crystal, symmetry, system, theory, result
ditantalum silicide, I4/mcm, -, DFT-r2SCAN, average DOS within approximately ±0.2 eV of the Fermi level 0.499 states/eV per atom
TiPt6Pd, P4/mmm, biaxially strained by -1% in the (001) plane, DFT-PBEsol, average DOS within approximately ±0.2 eV of the Fermi level 0.894 states/eV per atom; energy relative to the unstrained structure 3.058 meV/atom; average in-plane stress (σ_xx + σ_yy)/2 (tensile > 0) -3.457 GPa
LaAuAl, P-62m, -, vdW-DF-cx, average DOS within approximately ±0.2 eV of the Fermi level 0.510 states/eV per atom
ScAuC2, Amm2, -, WC, average DOS within approximately ±0.2 eV of the Fermi level 0.377 states/eV per atom; avg. Fermi velocity v_F 4.282 10⁵ m/s
Sn5Ge2Si3, Imm2, -0.8% biaxial strain in the (100) plane, DFT (LDA), average DOS within approximately ±0.2 eV of the Fermi level 0.123 states/eV per atom; energy relative to the unstrained structure 0.987 meV/atom; average in-plane stress (σ_xx + σ_yy)/2 (tensile > 0) -0.701 GPa
TiPdAl5, P4/mmm, -, DFT (LDA), average DOS within approximately ±0.2 eV of the Fermi level 0.502 states/eV per atom
Pd4Se, P-421c, biaxially strained by -3% in the (001) plane, DFT-HSE06, average DOS within approximately ±0.2 eV of the Fermi level 0.339 states/eV per atom; energy relative to the unstrained structure 13.88 meV/atom; average in-plane stress (σ_xx + σ_yy)/2 (tensile > 0) -4.412 GPa
CaLu2SbN, P4/mmm, -, DFT-r2SCAN, "average DOS within approximately ±0.2 eV of the Fermi level 0.715 states/eV per atom; isotropically averaged Drude plasma energy 4.987 eV; ħω_p,ab 4.749 eV; Drude plasma frequency for light polarized along c 5.432 eV; direction-averaged ρλ 10.95 10⁻¹⁶ Ω m²; ρλ figure of merit for basal-plane transport 11.99 10⁻¹⁶ Ω m²"
ScZrRhCu, F-43m, biaxially strained by +2.25% in the (001) plane, HISS, average DOS within approximately ±0.2 eV of the Fermi level 0.548 states/eV per atom; avg. Fermi velocity v_F 5.113 10⁵ m/s; energy relative to the unstrained structure 11.49 meV/atom; average in-plane stress (σ_xx + σ_yy)/2 (tensile > 0) 4.729 GPa
Zn3STe2, P-3m1, -, vdW-DF-cx, average DOS within approximately ±0.2 eV of the Fermi level 0.351 states/eV per atom
TiPtNi2, Cmcm, -, WC, average DOS within approximately ±0.2 eV of the Fermi level 0.297 states/eV per atom
half-Heusler LuPtBi, -, -, DFT-HSE06, average DOS within approximately ±0.2 eV of the Fermi level 0.029 states/eV per atom